DFT results

Calculations on Nb5Ga3 (space group I4/mcm) with r2SCAN meta-GGA yield a magnetic moment of 0.00 μ_B/atom.
With r2SCAN meta-GGA, we obtain for the Ba-Sn compound BaSn2 (space group R-3m) a bulk elastic modulus of 35 GPa.
With r2SCAN meta-GGA, we obtain for Ba3Cd2Sc2As2O5 (space group I4/mmm) a G of 50 GPa and a Young's modulus of 124 GPa.
Calculations on the Li-Mn-Pt-Sn compound LiMnPtSn (space group F-43m) with r2SCAN meta-GGA yield a maximum magnetic moment on an individual atom of 4.09 μ_B, a magnetic polarization J of 0.75 T, a magnitude of the spin polarisation P at the Fermi energy of 19 % and a lowest energy among non-FM spin configurations, referenced to FM of 43 meV per magnetic atom.
Calculations on the La-Fe-Sn compound La2Fe3Sn5 (space group P-1) with r2SCAN meta-GGA yield a cell volume per atom of 23.7 Å³/atom.
With r2SCAN+rVV10, we obtain for Cr2Se2S (space group C2/c) a D_calc of 5.21 g/cm³, an energy relative to the most stable decomposition products of 12 meV atom⁻¹ and an atomisation energy per atom of 4.09 eV per atom.
With r2SCAN+rVV10, we obtain for P4S10 (space group P-1) a bulk elastic modulus of 10 GPa.
Calculations on titanium molybdenum nitride (Ti2MoN4) (space group P2/m) with r2SCAN meta-GGA yield a calculated VBM–CBM gap of 0.00 eV.